Computed values

Within transition-state theory on r²SCAN+rVV10, the reaction O-H* + MoO2Cl2 → O-MoO2Cl* + HCl at a full inhibitor layer of ethanol (bound by EtOH + OH* → C2H5O* + H2O; 3.4 per nm²), less one molecule per cell, on a-WO$_{3}$ with 4.1 OH/nm² (W native oxide model) (supercell area 1.46 nm², p$_{gas}$ = 10 Pa) (remark: not checked against measurements; from a constrained structure, not a true saddle; one patch of a glass that a learned potential made; with estimated vibrations) is found to have a common logarithm of the net per-site reaction rate in s⁻¹ at 250 °C, competition from other reactions ignored of 0.6, a common logarithm of the net per-site reaction rate in s⁻¹ at 400 °C, competition from other reactions ignored of 0.3 and a common logarithm of the net per-site reaction rate in s⁻¹ at 550 °C, competition from other reactions ignored of 0.1. Within ωB97M-V/SMD//B3LYP-D4 with no outer waters, the aqueous [Zn(C$_{2}$H$_{3}$N$_{3}$)(H$_{2}$O)$_{5}$]²⁺ ion (octahedral, singlet, ligand bound by 1 ring N, protonated at ring N; ligand, in any protonation state: 1,2,4-triazole) is found to have a Zn IAO atomic charge of 1.56 e, an intrinsic atomic orbital charge on the 1,2,4-triazole ligand of 0.10 e, a mean q$_{IAO}$ per H₂O ligand of 0.07 e and a max q$_{IAO}$(H) of 0.434 e. the gas-phase dissociative electron attachment e⁻ + CHFClBr → CHFCl⁻ + Br was studied in ωB97M-V//ωB97X-D3(BJ) (remark: not checked against measurements), where its 0 K thermochemical threshold energy equals 1.54 eV. Within HSE, a vacancy of P in zinc-blende GaP (F-43m) (in its lowest form at each charge) (remark: not checked against measurements) is found to have a formation enthalpy change ΔH$_{f}$ of the defect (q = +3, E$_{F}$ = E$_{VBM}$) at -1.5% hydrostatic volumetric strain of 179 meV, a formation enthalpy change ΔH$_{f}$ of the defect (q = +3, E$_{F}$ = E$_{VBM}$) at +1.5% hydrostatic volumetric strain of -182 meV, a formation energy relative to the unstrained crystal at +2% biaxial strain in the (001) plane, most stable orientation, defect charge +3, Fermi energy at the valence band edge of 95 meV, a change in defect formation energy at -1% strain under uniaxial stress along [110] for charge state +3, most favorable orientation, Fermi level at the VBM of 242 meV and a change in defect formation energy at +1% strain under uniaxial stress along [110] for charge state +3, most favorable orientation, Fermi level at the VBM of 29 meV. the reaction of MoO$_{2}$Br$_{2}$ gas with 3 CH$_{3}$OH gas to form solid molybdenum, 3 HCHO(g), 2 HBr(g) and 2 H$_{2}$O(g) was studied in r²SCAN+rVV10//rev-vdW-DF2 (remark: this method missed its lab check, putting depositions too far uphill), where its reaction energy (electronic) equals 4.46 eV, its reaction Gibbs energy at 200 °C with all gaseous species at partial pressures of 1 bar equals 2.07 eV, its reaction Gibbs energy at 300 °C with all gaseous species at partial pressures of 1 bar equals 1.67 eV and its reaction Gibbs energy at 400 °C with all gaseous species at partial pressures of 1 bar equals 1.27 eV. In on Si's site next to In on Si's site in diamond cubic Si (Fd-3m) (charge -1, spin 1/2, about D3d symmetry, nucleus: Si with 4 Si at 2.34 to 2.36 Å, 7.55 Å from the atom with the most spin, mean of 6 alike) was studied in DD-PBE0 on HSE06 geometries, where its ∫(ρ↑ − ρ↓) dV over the atom's Voronoi cell equals 0.007 electrons. the W/O/W sandwich with bcc (110) leads and an O coverage of 3.5 atoms/nm² (layers listed bottom to top, close-packed directions aligned) was studied in r²SCAN (remark: an idealized interface), where its ⟨q$_{Bader}$⟩ of interlayer O equals -1.23 e and its minimum O–W separation equals 2.05 angstrom. The reaction O-H* + Mo(cht)(CO)3 → O-Mo(CO)3(cht·H)* (Mo(cht)(CO)3 = tricarbonyl(cycloheptatriene)molybdenum) on amorphous Ta$_{2}$O$_{5}$ surface with an OH density of 4.7 nm⁻² (1.27 nm² supercell) was studied in r²SCAN+rVV10 (remark: not checked against measurements; one patch of a glass that a learned potential made; the slab has a lower form), where its energy change of reaction from isolated reactants to adsorbed products equals -0.94 eV.